Crystal; Case; Theory; Remark; Zn local moment for q = +1 (PAW sphere) [μ_B]
h-boron nitride; Zn dopant on a B site; r2SCAN+rVV10; "the spin is unsure; this charge state isn't settled"; 0.09